DFT results

Formula & System & Functional & Remark & Bader charge on Cl in the ground state [e] & Final-state partial charge on Cl from Bader analysis, including the charge of the core hole [e] & Increase in the adsorbate's Bader electron population with the core hole (an overestimate of the charge transfer) \\
\hline
bare monoclinic ZrO2(-111) & Cl atom (bonded to Zr of the surface) of reacted HCl (split into Cl (on Zr) and H (on O)), coverage 0.75 per nm² & r2SCAN on r2SCAN+rVV10 geometries & other products may be lower & -0.73 & 0.01 & 0.25 \\
clean Ir(111) & Cl atom (bonded to 3 Ir of the surface) of the adsorbed product of the step HfCl4 → HfCl3* + Cl*, surface concentration Γ = 0.98 nm⁻² & r2SCAN on r2SCAN+rVV10 geometries & the product may have lower forms & -0.34 & 0.02 & 0.68 \\
bare NiAl(110) & Cl atom (bonded to Al, and to Al of the surface; one of 2 alike) of intact adsorbed AlMeCl2, coverage 1.08 per nm² & r2SCAN on r2SCAN+rVV10 geometries & - & -0.86 & -0.14 & 0.40 \\
H-terminated Si(100)-(2×1) (one H per dimer atom) & Cl atom (in Cl3In; bonded to In; one of 2 alike) of reacted InCl3 (inserted into a surface Si-Si bond), surface concentration Γ = 0.85 nm⁻² & r2SCAN on r2SCAN+rVV10 geometries & other products may be lower & -0.59 & 0.09 & 0.34 \\
bare NiSi(010), in the setting Pnma, whose b is the shortest axis & Cl atom (bonded to Ta, and to Si of the surface) of intact adsorbed TaCl5, coverage 0.89 per nm² & r2SCAN on r2SCAN+rVV10 geometries & the thin slab distorts; the surface is metastable, as it has a lower form; at best metastable, as a reacted form is lower & -0.73 & -0.10 & 0.55 \\
F-terminated amorphous Al2O3 (7.2 F nm⁻²) & Cl atom (bonded to Al of the surface) of reacted BCl3 (split into BCl2 (on O) and Cl (on Al)), surface concentration Γ = 0.90 nm⁻² & r2SCAN on r2SCAN+rVV10 geometries & one small patch, and a learned potential made the glass; the surface is metastable, as it has a lower form; other products may be lower & -0.79 & 0.05 & 0.14 \\
Ru(0001), with a quarter layer of O in hcp hollows (2×2) & Cl atom (bonded to Hf, and to Ru of the surface; one of 2 alike) of intact adsorbed HfCl4, coverage 0.99 per nm² & r2SCAN on r2SCAN+rVV10 geometries & - & -0.59 & -0.01 & 0.53 \\
(101) face of alpha-cristobalite SiO2 carrying 4.9 hydroxyls per square nanometre as single silanols & Cl atom (in C10H10ClHf; bonded to Hf; accepting 2 H bonds from O) of the adsorbed product of the step O-H* + HfCp2Cl2 → O-Hf(C5H5)2Cl* + HCl, surface concentration Γ = 0.61 nm⁻² & r2SCAN on r2SCAN+rVV10 geometries & the product may have lower forms & -0.68 & 0.04 & 0.13 \\